Calculated properties

| Crystal | Symmetry | Functional | Remark | Mixing energy relative to CuI and CuCl in the F-43m structure [meV atom⁻¹] |
|---|---|---|---|---|
| Cu2ICl | P-4m2 | SCAN | doubtful: it includes the strain energy of another functional's geometry | 25.37 |